GFN1-xTB (tight binding) gives TiPtSe4 (P-3m1) (remark: doubtful: it relaxed to a cell whose proportions differ from the given one's by over 8%) a density of states within about 0.4 eV of the Fermi energy of 0.874 states/eV per atom.
r2SCAN+SOC gives Au substituting for Ru in hcp Ru (P63/mmc) (2.78% Au) a density of states within about 0.4 eV of the Fermi energy of 0.768 states/eV per atom.
DFT-PBE predicts that ZrTa5C6 (P-3m1) has a density of states within about 0.4 eV of the Fermi energy of 0.304 states/eV per atom.
DFT-PBE predicts that BIn3Sb2As2 (Amm2) has a density of states within about 0.4 eV of the Fermi energy of 0.137 states/eV per atom.
DFT-PBE predicts that ordered Ba0.5Sr0.5Si6 (Amm2, No. 38) has a density of states within about 0.4 eV of the Fermi energy of 0.281 states/eV per atom.
PBE+rVV10L predicts that Zn substituting for In (site 8 of 8) in In8N7As (Cm) (12.5% Zn) (remark: doubtful) has a density of states within about 0.4 eV of the Fermi energy of 0.164 states/eV per atom.
GFN1-xTB (tight binding) gives MoNbSe4 (P-6m2, No. 187) (remark: doubtful: it relaxed to a cell whose proportions differ from the given one's by over 8%) a density of states within about 0.4 eV of the Fermi energy of 0.555 states/eV per atom.
DFT-r2SCAN predicts that rock-salt YSe (Fm-3m, No. 225) has a density of states within about 0.4 eV of the Fermi energy of 0.499 states/eV per atom.